First-principles data

With r²SCAN+rVV10, we obtain for hexagonal Rb₆HgSe₄ [P6₃mc, No. 186] an average electron effective mass of 0.33 m_e.
Calculations on tetragonal NaSr₂UF₈ [I4/mmm, No. 139] with r²SCAN+U yield an average electron effective mass of 0.53 m_e.
Calculations on monoclinic FrF₅ [C2/c, No. 15] with r²SCAN yield an average electron effective mass of 1.10 m_e.
Calculations on trigonal Y₂CClF [P3m1, No. 156] with r²SCAN+rVV10 yield an average electron effective mass of 0.69 m_e.
With r²SCAN, we obtain for Cd2SiAs4 [Pnma] an average electron effective mass of 0.33 m_e.
With r²SCAN+rVV10, we obtain for monoclinic Tl₂NpCl₄F₂ [C2/m, No. 12] an average electron effective mass of 13.00 m_e.
With r²SCAN+rVV10, we obtain for Rb2Nd2NpS6 [C2/m] an average electron effective mass of 4.30 m_e.
Calculations on monoclinic Rb₃Ac₂PuO₆ [C2/m, No. 12] with r²SCAN yield an average electron effective mass of 0.46 m_e.
Calculations on orthorhombic TlSbO₄ [Cmmm, No. 65] with r²SCAN yield an average electron effective mass of 0.17 m_e.
Calculations on orthorhombic Co₂CrS₄ [Imma, No. 74] with r²SCAN yield an average electron effective mass of 1.30 m_e.
With r²SCAN+rVV10, we obtain for orthorhombic BaZrSe₃ [Pnma, No. 62] an average electron effective mass of 0.73 m_e.
With r²SCAN+U, we obtain for monoclinic NiFeNbO₄F₂ [Pm, No. 6] an average electron effective mass of 29.00 m_e.
With r²SCAN+rVV10, we obtain for BiCdI [P21/m] an average electron effective mass of 0.21 m_e.
With r²SCAN, we obtain for monoclinic Y₅ScN₆ [C2/m, No. 12] an average electron effective mass of 0.23 m_e.
Calculations on rhombohedral Rb₂HCl [R3̄m, No. 166] with r²SCAN+rVV10 yield an average electron effective mass of 0.51 m_e.
Calculations on Ruddlesden–Popper Cs₃Pb₂Br₇ with r²SCAN+rVV10 yield an average electron effective mass of 0.32 m_e.
With r²SCAN, we obtain for trigonal CaAgAlF₆ [P3̄1c, No. 163] an average electron effective mass of 0.63 m_e.
Calculations on triclinic Sm₃(BO₃)S₃ [P1̄, No. 2] with r²SCAN yield an average electron effective mass of 0.62 m_e.
With r²SCAN+rVV10, we obtain for orthorhombic C₅H₉NO₂ [P2₁2₁2₁, No. 19] an average electron effective mass of 5.00 m_e.
Calculations on C8H24Cl2N2O [C2/c] with r²SCAN+rVV10 yield an average electron effective mass of 1.30 m_e.
Calculations on monoclinic C₁₄H₁₆N₁₄Zn [C2/m, No. 12] with r²SCAN+rVV10 yield an average electron effective mass of 2.20 m_e.
Calculations on Rb2Tl3PuO6 [C2/m] with r²SCAN yield an average electron effective mass of 3.20 m_e.
Calculations on cubic NaRa₄Bi₃O₁₂ [Im3̄m, No. 229] with r²SCAN yield an average electron effective mass of 0.32 m_e.
With r²SCAN, we obtain for Ra3Y2O5Cl2 [I4/mmm] an average electron effective mass of 0.49 m_e.
With r²SCAN, we obtain for nalipoite (NaLi₂PO₄) an average electron effective mass of 0.58 m_e.
With r²SCAN+rVV10, we obtain for monoclinic C₁₅H₁₂O₂ [P2₁, No. 4] an average electron effective mass of 2.90 m_e.
With r²SCAN+rVV10, we obtain for monoclinic C₁₉H₁₃BF₂N₂O₂ [Cc, No. 9] an average electron effective mass of 5.00 m_e.
With r²SCAN+rVV10, we obtain for monoclinic C₇H₅N [C2/c, No. 15] an average electron effective mass of 2.90 m_e.
With r²SCAN+U+rVV10, we obtain for rhombohedral K₂NaVI₆ [R3̄, No. 148] an average electron effective mass of 6.20 m_e.
Calculations on tetragonal LuVO₄ [P4/nbm, No. 125] with r²SCAN yield an average electron effective mass of 1.80 m_e.
With r²SCAN, we obtain for monoclinic Na₂Zn₃SnP₄ [Cm, No. 8] an average electron effective mass of 0.19 m_e.
With r²SCAN, we obtain for rhombohedral Ca₃GaN₃ [R3m, No. 160] an average electron effective mass of 0.31 m_e.